tetragonal Hf2NbTe2 in I4/mmm, tetragonal | PBEsol+SOC | electron-phonon interaction constant λ_el-ph 0.33 | partial λ of the lowest three phonon branches relative to λ_tot 25 % | T_c 0.00 K | anisotropic superconducting transition temperature 0.00 K | Sommerfeld constant γ including the electron-phonon factor (1 + λ) 7.2 mJ/(K² mol of formula units) | spin-summed Fermi-level DOS 0.46 per eV per atom
orthorhombic LaAg2 in Imma, orthorhombic | r²SCAN | electron-phonon interaction constant λ_el-ph 0.57 | partial λ of the lowest three phonon branches relative to λ_tot 39 % | T_c 0.96 K | anisotropic superconducting transition temperature 1.0 K | McMillan T_c 1.1 K | T_c^AD 1.1 K